Calculations on La6C2O2N (space group C2/m) with DFT-r2SCAN yield a number of interstitial electrons per formula unit of 0.12.

With DFT-r2SCAN, we obtain for Nd5Mg41 (space group I4/m) a number of interstitial electrons per formula unit of 2.91.

With DFT-r2SCAN, we obtain for Ba6RhAu2In (space group R3) a number of interstitial electrons per formula unit of 0.19.

Calculations on Ca₅Pt₂Au (space group I4/mcm, tetragonal) with DFT-r2SCAN yield a number of interstitial electrons per formula unit of 0.03.